Calculated properties

* Si3≡C• dangling bond near the SiO2/4H-SiC polar-face interfaces, model 4, 0.8 Å into the 4H-SiC from interface 2, the C face, (000-1), of 4H-SiC against SiO2, total charge 0, reaction: C• + H2 → C-H + H: HSE06 (remark: one path at one site in one model; this method missed its lab check) E_a,fwd 0.10 eV
* O vacancy near the amorphous HfO2/amorphous InGa3Zn2O8 interface, 2.5 Å into the amorphous InGa3Zn2O8 from interface 1, total charge 0, reaction: the O vacancy + H2 → 2 H on its cations: r2SCAN+rVV10 (remark: one path at one site in one model; not checked against measurements) E_a,fwd 1.45 eV, E_TS − E_FS 1.38 eV, ΔE = E_final − E_initial 0.07 eV
* O vacancy near the interface of HfO2/SiO2 on the (001) surface of Si, 0.1 Å into the amorphous HfO2 from interface 2, the first interface of SiO2 with HfO2, total charge 0, reaction: the O vacancy + H2 → 2 H on its cations: HSE06 (remark: one path at one site in one model; not checked against measurements) E_a,fwd 0.24 eV, E_TS − E_FS 2.01 eV, ΔE = E_final − E_initial -1.77 eV
* O vacancy near the amorphous HfO2/amorphous InGaZn4O7 interface, 0.6 Å into the amorphous InGaZn4O7 from interface 1, total charge +1, reaction: H in the O vacancy → the vacancy + H on a nearby anion: r²SCAN (remark: one path at one site in one model; not checked against measurements) E_a,fwd 0.93 eV, E_TS − E_FS 0.08 eV, ΔE = E_final − E_initial 0.85 eV
* regular Al-O bond near the interface of Al2O3 on As-terminated In0.5Ga0.5As(001), 1.0 Å into the amorphous Al2O3 from interface 1, the upper As-terminated (001) face of In0.5Ga0.5As against Al2O3, total charge 0, reaction: Al-O + HF → Al-F + H-O: HSE06 (remark: one path at one site in one model; the bonds that change differ from those named; not checked against measurements) E_a,fwd 1.12 eV, E_TS − E_FS 0.80 eV, ΔE = E_final − E_initial 0.32 eV
* Si dangling-bond defect of the Si_2O≡Si type near the interface of Al2O3 on Si(001), 0.6 Å into the Si from interface 2, the lower (001) face of Si against Al2O3, total charge 0, reaction: Si• + H2O → Si-OH + H: LC-ωPBE (remark: one path at one site in one model; the molecule starts bonded to another atom; a route with other bond changes is lower; the released atom ends up bonded, not free; an end point may not be fully relaxed; not checked against measurements) E_a,fwd 1.83 eV
* unsaturated bond on a Si atom bonded to three O atoms, close to the interface of SiO2 on Si(001), 3.1 Å into the amorphous SiO2 from interface 1, total charge 0, reaction: Si• + H2 → Si-H + H: RPBE (remark: one path at one site in one model; an end point may not be fully relaxed; the same calculation in HSE06 missed its lab check) E_a,fwd 0.56 eV
* an O vacancy near the interface of HfO2/SiO2 on Si0.75Ge0.25(001) strained to Si, 1.2 Å into the amorphous SiO2 from interface 1, the upper (001) face of Si0.75Ge0.25 against SiO2, total charge 0, reaction: Si-Si + H2 → Si-H + H-Si: RPBE (remark: one path at one site in one model; not checked against measurements) E_a,fwd 2.19 eV, E_TS − E_FS 2.52 eV, ΔE = E_final − E_initial -0.33 eV
* an O vacancy near the interface of HfO2 on Si(001), 1.1 Å into the amorphous HfO2 from interface 1, the upper (001) face of Si against HfO2, total charge +1, reaction: H in the O vacancy → the vacancy + H on a nearby anion: r²SCAN (remark: one path at one site in one model; not checked against measurements) E_a,fwd 1.51 eV
* O vacancy near the amorphous HfO2/amorphous SiO2 interface, 1.5 Å into the amorphous SiO2 from interface 1, total charge +1, reaction: H in the O vacancy → the vacancy + H on a nearby anion: HSE06 (remark: one path at one site in one model; may include a change elsewhere in the stack; not checked against measurements) E_a,fwd 2.50 eV, E_TS − E_FS 0.47 eV, ΔE = E_final − E_initial 2.03 eV
* a Ga dangling bond (backed by two As and one O) near the interface of Al2O3 on Ga-terminated GaAs(001), 0.8 Å into the GaAs from interface 1, the upper cation-terminated (001) face of GaAs against Al2O3, total charge +1, reaction: Ga-H + H in a bond of the channel → bare Ga + H2: HSE06 (remark: one path at one site in one model; the bonds that change differ from those named; the reactants have a lower arrangement; not checked against measurements) E_a,fwd 0.95 eV, ΔE = E_final − E_initial -0.18 eV
* Si4O5N2/Si(001), Si dangling bond (backed by three Si, a model of the Pb1 centre) near the interface, 1.0 Å into the Si from interface 2, total charge 0, reaction: Si-H + HF → Si-F + H2: HISS (remark: one path at one site in one model; not checked against measurements) E_a,fwd 1.55 eV, E_TS − E_FS 1.97 eV, ΔE = E_final − E_initial -0.43 eV
* an S vacancy near the interface of amorphous Al2O3 on monolayer MoS2, 1.5 Å into the monolayer MoS2 from interface 1, total charge +1, reaction: H in the S vacancy → the vacancy + H on a nearby anion: r2SCAN+rVV10 (remark: one path at one site in one model; not checked against measurements) E_a,fwd 1.75 eV, E_TS − E_FS 2.43 eV, ΔE = E_final − E_initial -0.68 eV
* Si dangling bond (backed by three O) near the interface of nitrided SiO2 on Si0.75Ge0.25(110) strained to Si, 6.1 Å into the amorphous SiO2 from interface 1, total charge 0, reaction: Si• + H2 → Si-H + H: HSE06 (remark: one path at one site in one model; this method missed its lab check) E_a,fwd 0.46 eV, E_TS − E_FS 0.13 eV, ΔE = E_final − E_initial 0.33 eV
* Si dangling bond with mixed Ge/O/Si backbonding near the interface of a HfO2/SiO2 stack on Si0.5Ge0.5(001) pseudomorphic to Si, 0.4 Å into the Si0.5Ge0.5 from interface 4, the lower (001) face of Si0.5Ge0.5 against SiO2, total charge 0, reaction: Si• + H2 → Si-H + H: HISS (remark: one path at one site in one model; the released atom ends up bonded, not free; the same calculation in HSE06 missed its lab check) E_a,fwd 0.99 eV
* V_N near the interfaces of Si3N4 on polar-terminated Al0.25Ga0.75N, 1.2 Å into the amorphous Si3N4 from interface 1, the metal face, (0001), of Al0.25Ga0.75N against Si3N4, total charge +1, reaction: the N vacancy + H2 → 2 H on its cations: r²SCAN (remark: one path at one site in one model; not checked against measurements) E_a,fwd 0.53 eV, E_TS − E_FS 2.28 eV, ΔE = E_final − E_initial -1.75 eV